Formula	Symmetry	Functional	Remark	Formation energy [eV per atom]
BiTi2Hf2Sb	I4mm	RPA@r2SCAN	-	-0.37
ZnSiS	P3m1	RPA@r2SCAN	doubtful: it includes the strain energy of another functional's geometry	0.00
CdAg7	Fm-3m	WC	doubtful: it includes the strain energy of another functional's geometry	-0.03
Pt4FeMn3	P4/mmm	PET-OMat-S (machine-learned potential)	not the ground state	-0.33